DFT results

ωB97M-V/SMD//B3LYP-D4 predicts that the first transition state in the aqueous cleavage of the Si-N bond of Si(NH2)3-N(SiH3)2 (a cluster model of silicon nitride) by water (helped by F⁻) (3 further explicit waters, etchant at 1 mol/L, associative path; at this point: Si-O forms and 2 H transfers) has a Wiberg bond index of the Si–N bond to the leaving group of 0.65, an IAO partial charge of the central Si of 1.69 e, a partial charge on the leaving nitrogen from intrinsic atomic orbital analysis of -1.33 e and a Si-O Wiberg bond order (forming bond) of 0.44.
r2SCAN gives the point defect Cu_i in monoclinic HfO2 in #14 (net spin 1 μB at charge +2 and 0 μB at charge +1) (remark: this method missed its lab check) a (2+/+) double donor level above the valence band of 1.69 eV and a (2+/+) double donor level below the conduction band of 2.89 eV.
r2SCAN+rVV10//rev-vdW-DF2 gives SiCl(CH3)2 adsorbed on Ru(0001) (remark: the same calculation in rev-vdW-DF2 missed its lab check) a formation energy relative to CH4(g), SiH4(g), HCl(g) and H2(g) of -2.31 eV.
binary-encounter-Bethe (BEB) theory on Hartree-Fock orbitals with an ωB97M-V threshold gives gaseous RuBr (name: ruthenium monobromide) (remark: not checked against measurements; its ionization threshold is unsure; Hartree-Fock's electronic state may differ from DFT's) a maximum total ionisation cross section by electron impact of 10.6 Å² and an electron ionization (EI) cross-section peak energy of 64 eV.
B2GP-PLYP-D3(BJ)//ωB97X-D3(BJ) predicts that gaseous MoCl3(PMe3)⁻ (quintet, anion of: trichloro(trimethylphosphine)molybdenum) has an electronic energy difference (singlet minus quintet) of 0.37 eV and an electronic energy difference (triplet minus quintet) of 0.57 eV.
RPBE//rev-vdW-DF2 gives the Langmuir–Hinshelwood step MoBr* + H* → Mo* + HBr* on Si-terminated Mo3Si(110) (remark: this method puts whole depositions too far uphill) an energy change of the surface reaction, each species adsorbed on its own of 1.87 eV.
r2SCAN+rVV10 gives the reaction Nb-O + H2O → Nb-OH + H-O of one molecule with one Nb-O bond in Nb2O5 (amorphous) (at one 1.91 Å bond picked as typical, with the attacked Nb bonded to 5 O, and the leaving O to 2 Nb at an angle of 151° to the bond, at the transition state) (remark: a learned potential made the glass; other bonds change too; the attacked bond doesn't fully break) an imaginary wavenumber ν̃‡ with the spectator glass atoms fixed of 438 1/cm, a r(Nb_attacked–O_leaving) of 2.17 angstrom, a separation between the Nb under attack and the incoming molecule's O of 2.17 angstrom, a separation between the incoming molecule's O and the transferred H of 1.17 angstrom and a r(leaving O···transferred H) of 1.23 angstrom.
r2SCAN+rVV10 predicts that an N dangling bond (backed by two Ga and one Al) near the interface of Si3N4 on the polar faces of Al0.25Ga0.75N (1.0 Å into the Al0.25Ga0.75N from interface 2, the N face, (000-1), of Al0.25Ga0.75N against Si3N4, total charge 0, reaction: N• + H2 → N-H + H) (remark: one path at one site in one model; the bonds that change differ from those named; the released atom ends up bonded, not free; an end point may not be fully relaxed; the path dips below its end; not checked against measurements) has an energy change from the isolated neutral dangling bond and gaseous H2 to the final state of 0.13 eV.
transition-state theory on PBE0-D3(BJ) with Lindemann falloff predicts that the gas-phase reaction SiFI3 → SiFI + I2 (remark: the same calculation in ωB97M-V missed its lab check on main-group rates) has a log10 of the pressure-dependent rate constant in s⁻¹ at 300 °C and 100 Pa of N2 of -12.8.
r2SCAN gives an O atom (bonded to 2 In, 1 Ga and 1 Zn; 3.25 Å from the defect) at an O vacancy (charge +2; the missing O was bonded to 2 In and 1 Ga; nearest metals Ga at 2.0 Å, In at 2.4 Å, Zn at 2.8 Å, Ga at 2.8 Å and In at 2.8 Å) in amorphous InGaZnO4 of low density (4.75 g/cm³) (remark: not checked against measurements; a learned potential made the glass; includes a lasting rearrangement of the glass; without the cell's charged background, about 0.2 eV higher per unit of positive charge; with the core hole its sign may differ) an O 1s XPS binding energy shift (initial-state approximation) referenced to the mean of all O sites in the defect-free film of 0.57 eV and an O 1s BE shift (initial state only, same atom, defective minus pristine) of 0.28 eV.
r2SCAN-D4/SMD//B3LYP-D4 predicts that the aqueous cleavage of the Ti-N bond of Ti(OH)3-NHTi(OH)3 (a cluster model of the oxidised surface of a nitride of Ti) by NH2OH (by its O) (3 further explicit waters, etchant at 1 mol/L, a path on which the metal first binds the new group) (remark: this method missed its lab check; no saddle was found, so a constrained structure stands in for it; includes the metal's uptake of water; the metal may hold too few waters; forms with a further bridge, which can be much lower, were left out) has a ΔG(TS3, Ti–N cleavage) vs. separated reactants at 25 °C of -15.0 kJ/mol.
B2GP-PLYP-D3(BJ)//ωB97X-D3(BJ) predicts that gaseous Ni(O2CH)⁺ (triplet, cation of: (formato)nickel) (remark: the singlet is spin-contaminated, so the true gap may differ much) has an electronic energy difference (singlet minus triplet) of 0.47 eV.